Co9B2Ge4 in #121 by r²SCAN -> a 8.662 Å, unit cell dimension c 4.272 Å